First-principles data

Within PBEsol, the (110) surface of Na2Se3 (space group Cmc21) (11.6 Å film) is found to have a surface energy of 0.2 J/m2. Within PBEsol, tetragonal NbHfGe₂O₈ (space group P422) is found to have a density of states within about 0.4 eV of the Fermi level of 0.198 states/eV per atom. The (101̄0) face of rhombohedral LaNaTe₂ (space group R3̄m) (thickness t = 5.3 Å) was studied in HSE06@PBE, where its electron affinity equals 3.2 eV. trigonal Ge₂PbC₃ (space group P3m1) was studied in PBEsol, where its density of states within about 0.4 eV of the Fermi level equals 0.181 states/eV per atom.